First-principles data

Si in place of Ga at the interface of HfN(111) on GaN(0001) (2.85×10¹⁴ per cm²) was studied in r2SCAN meta-GGA (remark: the reference site may not be converged; a lone dopant may differ; an idealized interface; this method failed its lab check on Si and Ge), where its segregation energy (from the interior of GaN) equals -1.11 eV.